Q: What does r²SCAN give for Ti2RhPtGa2 (space group P-6m2)?
A: The density of states at the Fermi level with spin-orbit coupling is 0.62 per eV per atom.

Task: estimate the r²SCAN+rVV10 result for C$_{14}$H$_{26}$Cu$_2$N$_4$O$_{10}$ (space group #2).
Answer: theoretical band gap 1.3 eV

Q: What does r²SCAN+rVV10 give for Cs$_4$OBr$_2$ (space group #139)?
A: The electron effective mass is 0.43 m₀.

In experiments on SnS (orthorhombic, Pnma), the density is 5.08 g/cm³.
Q: What does r²SCAN+rVV10 give for β-SnS (space group #63)?
A: The crystallographic density D$_x$ is 5.25 g cm⁻³.